Calculated properties

α-quartz SiO2(10-10) with 7.6 vicinal silanols per nm², after adsorbing 4.6 HF per nm², surface area of 1.31 nm² per cell | rev-vdW-DF2//r2SCAN+rVV10 | change in vacuum level on surface modification, aligned to the potential in the slab interior 0.22 eV